Simulation summary

Calculations on WF6 adsorbed on amorphous SiO2 with 2.1 OSiMe3 and 2.1 OH per nm² (coverage 0.69 per nm², intact) with r2SCAN+rVV10 (remark: distant slab atoms move, so it may depend on the cell's size; one small patch, and a learned potential made the glass; the surface is metastable, as it has a lower form) yield an adsorption-induced deformation energy of the surface of 0.43 eV, an E_def(adsorbate) of 1.17 eV, an interaction energy of adsorbate and substrate frozen in their adsorbed geometries of -2.25 eV and an E_ads,nl (nonlocal dispersion part of the adsorption energy) of -0.53 eV.

With r2SCAN+rVV10, we obtain for SiMe4 adsorbed on Si(100)-(2×1), with one F on each dimer atom (associative (non-dissociative) adsorption at 0.85 nm⁻²) an adsorption-induced deformation energy of the surface of 0.02 eV, an E_def(adsorbate) of 0.01 eV, an interaction energy of adsorbate and substrate frozen in their adsorbed geometries of -0.33 eV and an E_ads,nl (nonlocal dispersion part of the adsorption energy) of -0.24 eV.

With r2SCAN+rVV10, we obtain for octafluorocyclobutane adsorbed on hydroxylated α-Al2O3(0001), with 15.3 bridging OH per nm² (associative (non-dissociative) adsorption at 0.73 nm⁻²) an adsorption-induced deformation energy of the surface of 0.00 eV, an E_def(adsorbate) of 0.01 eV, an interaction energy of adsorbate and substrate frozen in their adsorbed geometries of -0.47 eV and an E_ads,nl (nonlocal dispersion part of the adsorption energy) of -0.29 eV.

With r2SCAN+rVV10, we obtain for SiBr₄ on hydroxylated monoclinic HfO₂(-111) with 2.3 terminal and 2.3 bridging OH per nm² (associative (non-dissociative) adsorption at 0.76 nm⁻²) (remark: partly dissociated, with a bond stretched by over 18%; distant slab atoms move, so it may depend on the cell's size; at best metastable, as a reacted form is lower in r2SCAN+rVV10) an adsorption-induced deformation energy of the surface of 3.67 eV, an E_def(adsorbate) of 3.84 eV, an interaction energy of adsorbate and substrate frozen in their adsorbed geometries of -9.26 eV, an E_ads,nl (nonlocal dispersion part of the adsorption energy) of -0.74 eV, a ZPE change on adsorption of 0.03 eV and a highest harmonic wavenumber of the adsorbate of 689 cm⁻¹.